First-principles data

In2AsP in #123; GGA-PBEsol; average volume per atom 21.4 Å³ per atom